First-principles data

O3 adsorbed on bare α-quartz SiO2(0001), closed by siloxane bridges (coverage 0.70 per nm², intact) was studied in rev-vdW-DF2//r2SCAN+rVV10 (remark: not checked against measurements), where its adsorption energy (negative if bound) equals -0.18 eV.

A surface Ge atom (bonded to H and 2 Ge, and to Br of the adsorbate; level with the adsorbate-free surface's top heavy atom) beside reacted Br2 (split into Br (on Ge) and Br (on Si)) on Si₀.₅Ge₀.₅(100)-(2×1) with the dangling bond of every dimer atom saturated by one H (coverage = 0.82/nm2) was studied in HSE06 ΔSCF on r2SCAN+rVV10 geometries (remark: its lab check passed, but had no case like this; one random arrangement of the alloy; a 3p hole stands in for the 3d one; other products may be lower), where its core-level Ge 3d5/2 binding energy (from the vacuum level of the adsorbate-free surface, calibrated to one measured line) equals 34.43 eV and its core-level Ge 3d5/2 binding-energy shift (relative to the substrate's own line) equals 0.75 eV.

S-substituted InP (F-43m, 3.12% S occupancy on the P site, 6.1×10²⁰ cm⁻³) (regular array of uncharged dopant atoms, r2SCAN+rVV10-optimized cell of the undoped host, spin-orbit effects omitted) was studied in LAK on r2SCAN geometries (remark: the same calculation in HSE06 missed its lab check; the sampled k-points may miss some valleys), where its optical effective mass of the electrons equals 0.301 m_e and its unscreened plasma energy equals 1.67 eV.

gaseous Fe(iPr-amd) (name: (N,N'-diisopropylacetamidinato)iron) was studied in binary-encounter-Bethe (BEB) theory on Hartree-Fock orbitals with an ωB97M-V threshold (remark: not checked against measurements; Hartree-Fock's electronic state may differ from DFT's; a ground state's spin is unsure), where its total electron-impact ionization cross section at 8 eV equals 0.769 Å², its total electron-impact ionization cross section at 10 eV equals 1.59 Å², its total electron-impact ionization cross section at 12 eV equals 2.40 Å², its total electron-impact ionization cross section at 15 eV equals 4.47 Å², its total electron-impact ionization cross section at 20 eV equals 9.89 Å² and its total electron-impact ionization cross section at 30 eV equals 18.2 Å².

an isolated pair of neutral P and Ge atoms (lowest electronic state found, relative to the separate atoms) was studied in scalar-relativistic r2SCAN (remark: not checked against measurements), where its interaction energy (0.5 Å apart) equals 952.0 eV, its interaction energy (0.6 Å apart) equals 536.7 eV, its interaction energy (0.7 Å apart) equals 303.3 eV, its interaction energy (0.8 Å apart) equals 180.2 eV, its interaction energy (0.9 Å apart) equals 112.6 eV and its interaction energy (1 Å apart) equals 72.72 eV.

Within r2SCAN+rVV10, aluminum (111) surface, bare before adsorption, with 14.5 × 10¹⁴ Cl atoms/cm² adsorbed (A = 0.83 nm² per surface cell) (remark: a rebuilt layer, which a real surface needn't reach; from a provisional projection) is found to have a mean Cl-Al ICOHP (added Cl bonded to 1 Al) of -7.30 eV and a mean Cl-Al bond order ICOBI (added Cl bonded to 1 Al) of 0.92.

Within r²SCAN, an O atom (bonded to 1 In and 2 Ga; 3.02 Å from the defect) at an O vacancy (charge 0; the missing O was bonded to 3 Ga; nearest metals Ga at 1.5 Å, Ga at 1.7 Å, Ga at 2.5 Å, In at 3.0 Å and Ga at 3.3 Å) in amorphous In-Ga-O with In:Ga = 1:1 (remark: not checked against measurements; a learned potential made the glass; with the core hole its sign may differ) is found to have an initial-state O 1s binding-energy shift (relative to its element's mean in the defect-free film) of -0.14 eV and an initial-state O 1s binding-energy shift (relative to the same atom without the defect) of -0.07 eV.

Within optB88-vdW//r2SCAN+rVV10, the reaction SiH3(nBu) → C4H11Si* + H* (by C-H scission; SiH3(nBu) = butylsilane) on bare Cu(111) (0.88 nm² cell) (remark: r2SCAN+rVV10 missed its lab check on barriers) is found to have an activation barrier (from the adsorbed state) of 1.36 eV and a transition-state energy (relative to the separated reactants) of 0.89 eV.

Mg in place of one Mo atom 2.1 Å below the Mo(110) surface was studied in rev-vdW-DF2, where its height of Mg above the clean surface's top atoms equals -2.14 Å, its displacement of Mg from the lattice site equals 0.01 Å, its distance from Mg to the nearest Mo equals 2.77 Å, its Bader charge of Mg equals 1.47 e and its largest displacement of a host atom equals 0.13 Å.

Within rev-vdW-DF2, Br adatom on W(110) is found to have a zero-point energy change on adsorption of 0.02 eV, a net Bader charge on the adsorbate of -0.49 e, a work function change on adsorption (one adsorbate per 1.14 nm²) of -0.19 eV and a highest harmonic wavenumber of the adsorbate of 159 cm-1.

Sn at the S position in 2H-MoS₂ [P6₃/mmc] (best-case growth conditions for incorporation, μ_Sn = 0 eV and μ_S = -1.49 eV with the elemental standard states as zero) was studied in r2SCAN+rVV10 with HSE06 band edges (remark: not converged with the cell's size; not checked against measurements), where its formation energy with Fermi level at valence band top (charge +1) equals 1.53 eV, its formation energy with Fermi level at valence band top (charge 0) equals 1.68 eV, its formation energy with Fermi level at valence band top (charge -1) equals 2.37 eV, its formation energy with Fermi level at valence band top (charge -2) equals 3.43 eV and its formation energy with Fermi level in mid gap equals 1.63 eV.

three-step thermal ALD of NiSi₂ with Ni(PF₃)₄, SiCl₄ and H₂ pulses, in that order, on Si-terminated NiSi₂(111) (doses: 10 Pa for 2 s then 100 Pa for 10 s then 100 Pa for 10 s, with 5 s purges) was studied in a mean-field microkinetic model on rev-vdW-DF2 (worse than guessing on published processes) (remark: this model missed its lab check; no growth of NiSi2; that may be false, as this functional puts deposition too far uphill), where its net Ni growth per cycle (400 °C) equals 0.00 atoms/nm² and its net Si growth per cycle (400 °C) equals 0.00 atoms/nm².